First-principles data

r2SCAN+rVV10 gives one Kr atom in Si36O75H6 model of amorphous SiO2 with a 1:6 OH-to-Si ratio (at rest in the deepest energy well of a single cell, centered 3.48 Å from the closest atom of the undisturbed matrix, with a closest contact of 3.50 Å between Kr and O) (remark: the glass is a bond-switching model) a Bader charge on Kr of 0.01 e, a maximum atomic displacement of the glass of 0.04 Å and a deformation energy of the glass of 0.00 eV. LAK + Boltzmann transport with a constant mean free path gives Ni4B3 in C2/c (r2SCAN structure, axes b < a < c) (remark: not checked against measurements) a three-axis average of the transverse orbital MR at a field-mean free path product of 100 T nm of 1.9 %, a three-axis average of the transverse orbital MR at a field-mean free path product of 1000 T nm of 47 %, an ordinary (orbital) longitudinal magnetoresistance averaged over three axes at a field–mean-free-path product of 100 T nm of 1.2 % and an ordinary (orbital) longitudinal magnetoresistance averaged over three axes at a field–mean-free-path product of 1000 T nm of 24 %. HSE06 gives one added water molecule (whole or as two hydroxyls) in amorphous In-Ga oxide (In:Ga = 3:1) (at a site beside a void where it rests at charge 0 as two hydroxyls, with O bonded to Ga at 1.95 Å, In at 2.14 Å, In at 2.30 Å, and O bonded to Ga at 1.88 Å, In at 2.24 Å, Fermi level at the conduction band minimum, against water vapour) (remark: a learned potential made the glass; not checked against measurements, and a related check on crystals missed; without dispersion; one site in one model; includes a lasting rearrangement of the glass) an energy of formation for charge state 0 of -0.86 eV. PBE0-D3(BJ) predicts that gaseous YBr3 has a molecular dipole moment of 0.00 D, a HOMO energy level of -8.47 eV, a calculated HOMO–LUMO gap of 5.58 eV, a ZPVE of 5.5 kJ/mol, a standard absolute molar entropy, 298 K of 369 J/(mol K) and a harmonic wavenumber of the strongest infrared band of 291 1/cm. PBEsol predicts that H at the Σ13 (510)[001] symmetric tilt grain boundary in bcc Mo (one solute atom per 0.76 nm²) (remark: the same calculation in r2SCAN missed its lab check) has an impurity segregation energy at the preferred site with respect to an interstitial position in bulk Mo (negative = exothermic) of -1.05 eV. optB88-vdW//rev-vdW-DF2 predicts that (CH3)3CNH2(ads) on TiN(100) with N/Ti termination (remark: the same calculation in rev-vdW-DF2 missed its lab check) has a chemisorption or physisorption energy (negative if bound) of -1.19 eV and an energy of formation from CH4(g), NH3(g) and H2(g) of 1.41 eV. rev-vdW-DF2 gives CH3CH2O adsorbed on Ru(0001) precovered with 1.9 (EtCp) per nm² (1.59 nm² cell) (remark: this method missed its lab check on clean surfaces; the clean surface's cell may differ in width) a shift in adsorption energy vs. the clean surface (positive if weaker) of 0.17 eV. ωB97M-V/C-PCM//B3LYP-D4 gives Si–O bond scission in Si(OH)2F-OSiH3, a molecular model of SiO2, via acidic hydrolysis with H3O⁺ in water (associative attack at 1 molar etchant, with 6 more water molecules included explicitly) (remark: this method missed its lab check; the change with temperature is unreliable; probably too high, as the hydronium must stay beside the bond) a log10 of the Eyring rate constant per bond (s⁻¹) at 80 °C and 1 M etchant of -0.8 and a log10 of the Eyring rate constant per bond (s⁻¹) at 160 °C and 1 M etchant of -0.4.